DFT results

| Compound | Symmetry | System | Theory | Remark | ³³S Fermi contact hyperfine coupling [MHz] | ³³S anisotropic hf interaction constant b (A_parallel = a_iso + 2b) [MHz] |
|---|---|---|---|---|---|---|
| α-quartz O2Si | P3_221, trigonal | complex of a fluorine interstitial defect and sulfur incorporated on the oxygen sublattice (F_i–S_O), charge 0, spin 1/2, about C1 symmetry, nucleus: S with 1 Si at 2.09 Å, part of the defect and with the most spin | PBEsol on HSE06 geometries | the isotropic part lacks core polarization | 16.2 | 77.8 |